DFT results

We ran r²SCAN+D3(BJ)-ATM on Ag₂Na₂Br₃I in C2 (remark: doubtful: it includes the strain energy of another functional's geometry) and found that its energy of mixing from Ag4Br3I and Na4Br3I in the I-42m structure is 2.242 meV/atom.